## wurtzite aluminum nitride, hafnium-magnesium pair (Hf_Al–Mg_Al), charge -1, spin 1/2, about Cs symmetry, nucleus: Mg with 4 N at 2.01 to 2.07 Å, part of the defect, 3.11 Å from the atom with the most spin
DD-PBE0 on HSE06 geometries results
²⁵Mg nuclear quadrupole coupling constant: 5.52 MHz
spin-up minus spin-down electron count in the atom's Voronoi cell: 0.000 electrons

## Pca2₁ ZrO2 with Mg on 6.25% and Nb on 12.5% of the cation sites, 0 GPa, one Zr26Nb4Mg2O64 quasirandom supercell, spatially uniform +P to −P switching, tetragonal pathway
DFT (LDA) results
remark: not checked against measurements
transition-state energy for polarization switching, relative to the initial polar state: 33.1 meV per formula unit
E_reversed − E_initial (dopants fixed in place): -6.1 meV per formula unit
half the switched polarization along c: 55.9 μC/cm²

## a Si dangling bond (backed by two Si and one O) near the interface of HfO2 on Si(001), 0.4 Å into the Si from interface 1, the upper (001) face of Si against HfO2, total charge 0, reaction: Si-H + H2O → Si-OH + H2
DFT (r2SCAN) results
remark: one path at one site in one model; more than one step, with one saddle converged; not checked against measurements
transition-state energy relative to the isolated neutral passivated site and gas-phase H2O: 1.32 eV

## silicon carbide (SiC) (space group P63mc), Fe_Si at the Si core of the basal-plane 30° Shockley partial dislocation, 4H polytype, Burgers vector 1/3⟨1-100⟩, line along ⟨11-20⟩, glide plane (0001), core structure: glide set, with its core atoms paired along the line, one defect per 12.3 Å of line
DFT (r2SCAN) results
shortest bond length of Fe at the dislocation core in the 0 charge state: 1.90 Å
Loewdin partial charge of the iron atom at the dislocation core, for overall defect charge 0: 1.16 e
Hirshfeld magnetic moment of Fe at the dislocation core in charge state 0: 3.21 μB
core-centre distance of the minimum-energy site, charge 0: 0.4 Å
excess Voronoi volume of its most stable site in the clean dislocation core, for charge state 0: 11.6 %

## amorphous mixed oxide of indium, gallium and zinc in the atomic proportions 1:1:4, O atom (bonded to 2 In and 2 Zn; 3.16 Å from the defect) at an O vacancy with one H 3.6 Å away (charge -1; as H on metal; the missing O was bonded to 2 In and 2 Zn; the metals nearest to the vacant site are In at 1.8 Å, In at 2.1 Å, Zn at 2.3 Å, Zn at 2.4 Å and In at 3.5 Å)
DFT (r2SCAN) results
remark: not checked against measurements; a learned potential made the glass; it may ionize in a larger cell; metals trap two of the electrons, and in HSE06 such forms are almost never as stable as charge +1; without the cell's charged background, about 0.2 eV higher per unit of positive charge; with the core hole its sign may differ
O 1s binding energy shift in the initial-state approximation, relative to the O mean in the pristine film: -0.40 eV
initial-state oxygen 1s core-electron binding energy minus that of the same atom without the defect: -0.22 eV

## aluminum (Al) (space group Fm-3m), Co_Al + N_i defect complex, supercell of 108 sites, pair distance 3.46 Å, 2 shared host neighbours, N with 4 neighbouring Al
PBEsol on rescaled r2SCAN geometries results
remark: not checked against measurements; may not be converged with the k-mesh
binding energy E_b (positive values indicate an attractive interaction): -0.016 eV

## zinc-blende gallium arsenide (space group F-43m), magnesium-oxygen pair (Mg_Ga–O_As), charge state 0, Cs symmetry
PBEsol at r2SCAN's lattice results
average O–Ga bond length (2 bonds of the defect O, 64-site supercell, single k-point): 1.962 Å
defect bond length d_Mg-O from a single-k-point calculation in the 64-site supercell: 2.006 Å

## gaseous RuF2(CO), name: carbonyldifluororuthenium
binary-encounter-Bethe (BEB) theory on G0W0 levels//ωB97X-D3(BJ) results
remark: not checked against measurements
electron-impact total ionization cross section (TICS) at 10 eV: 0.00796 Å²
electron-impact total ionization cross section (TICS) at 12 eV: 0.197 Å²
electron-impact total ionization cross section (TICS) at 15 eV: 0.896 Å²
electron-impact total ionization cross section (TICS) at 20 eV: 2.85 Å²
electron-impact total ionization cross section (TICS) at 30 eV: 6.08 Å²
electron-impact total ionization cross section (TICS) at 50 eV: 9.18 Å²